First-principles data

- LaAlGa2O6 (lanthanum aluminum gallium oxide) in R-3, no. 148: r²SCAN ρ_calc 5.366 g/cm3, mean nearest-neighbor separation 1.966 Å, cell length a 5.024 Å, cell length c 17.05 Å, mean bond length between the Ga site and its 3 nearest neighbours 1.911 Å
- intermetallic TiRh2 in P6_3/mmc, no. 194: r²SCAN ρ_calc 9.865 g/cm3, mean nearest-neighbor separation 2.544 Å, cell length a 4.292 Å, cell length c 5.354 Å, mean bond length between the Ti site and its 11 nearest neighbours 2.699 Å
- intermetallic Ti5V in P-62m, no. 189: r²SCAN ρ_calc 4.831 g/cm3, mean nearest-neighbor separation 2.802 Å, cell length a 5.011 Å, cell length c 4.588 Å, mean bond length between the V site and its 12 nearest neighbours 2.844 Å
- intermetallic Sc2CuAl3 in P-6m2, no. 187: GGA-PBEsol ρ_calc 3.775 g/cm3, mean nearest-neighbor separation 2.669 Å, cell length a 4.385 Å, cell length c 6.193 Å, mean bond length between the Sc site and its 14 nearest neighbours 2.986 Å
- CaMgTi4O8 in Amm2: r²SCAN ρ_calc 4.454 g/cm3, mean nearest-neighbor separation 2.036 Å, cell length a 10.00 Å, length of lattice vector b 2.964 Å, cell length c 9.655 Å, mean Ca–neighbor distance (6 nearest neighbors) 2.333 Å
- BIn4N2Sb3 in R3m, no. 160: r²SCAN ρ_calc 6.289 g/cm3, mean nearest-neighbor separation 2.282 Å, cell length a 3.425 Å, cell length c 67.33 Å, mean first-shell distance at the B site 1.438 Å
- MnCo2FeN (manganese cobalt iron nitride) in P4/mmm, no. 123: r²SCAN ρ_calc 7.473 g/cm3, mean nearest-neighbor separation 2.038 Å, cell length a 3.746 Å, cell length c 3.843 Å, mean bond length between the Fe site and its 12 nearest neighbours 2.672 Å
- FLiO3Te in C2/m, no. 12: r2SCAN+D3(BJ) ρ_calc 3.960 g/cm3, mean nearest-neighbor separation 1.826 Å, cell length a 9.667 Å, length of lattice vector b 7.822 Å, cell length c 4.472 Å, cell angle beta (conventional cell) 91.79 °
- Zr4C3O in Pm-3m: r²SCAN ρ_calc 6.776 g/cm3, mean nearest-neighbor separation 2.337 Å, cell length a 4.675 Å, mean C–neighbor distance (6 nearest neighbors) 2.337 Å, mean O–neighbor distance (6 nearest neighbors) 2.337 Å
- TaW5Li4 in Cmmm: r²SCAN ρ_calc 11.72 g/cm3, mean nearest-neighbor separation 2.702 Å, cell length a 4.512 Å, length of lattice vector b 15.72 Å, cell length c 4.507 Å, mean Ta–neighbor distance (8 nearest neighbors) 2.684 Å
- intermetallic SrMgAu2Sn2 in P-3m1, no. 164: r²SCAN ρ_calc 8.537 g/cm3, mean nearest-neighbor separation 2.891 Å, cell length a 4.679 Å, cell length c 7.625 Å, mean bond length between the Sn site and its 7 nearest neighbours 2.973 Å
- CdInPTe in R3m: r²SCAN ρ_calc 5.336 g/cm3, mean nearest-neighbor separation 2.620 Å, cell length a 4.345 Å, cell length c 22.03 Å, mean bond length between the P site and its 4 nearest neighbours 2.590 Å
- intermetallic Ag2Cu2InSn in I4mm, no. 107: r²SCAN ρ_calc 8.799 g/cm3, mean nearest-neighbor separation 2.712 Å, cell length a 4.119 Å, cell length c 12.82 Å, mean bond length between the Ag site and its 9 nearest neighbours 2.799 Å
- ClHIK in Pm, no. 6, at 4 GPa: r²SCAN ρ_calc 3.346 g/cm3, mean nearest-neighbor separation 2.004 Å, d_min(K–first shell) 3.116 Å, maximum distance from K to its first-shell neighbors 3.440 Å, relative volume change -32.27 %
- HfRuNiAl in F-43m: r²SCAN ρ_calc 10.41 g/cm3, mean nearest-neighbor separation 2.664 Å, cell length a 6.153 Å, mean bond length between the Ni site and its 8 nearest neighbours 2.664 Å
- Al2BP2Sb in P3m1, no. 156: GGA-PBEsol ρ_calc 3.479 g/cm3, mean nearest-neighbor separation 2.220 Å, cell length a 3.804 Å, cell length c 9.463 Å, mean bond length between the B site and its 4 nearest neighbours 2.239 Å